First-principles data

At the GGA-PBEsol level, CsKUBr6 (F-43m) shows a volume of 36 Å³/atom. According to SevenNet-l3i5 (machine-learned potential), Ag7Cu2 (P-3m1) has a volume of 17 Å³/atom.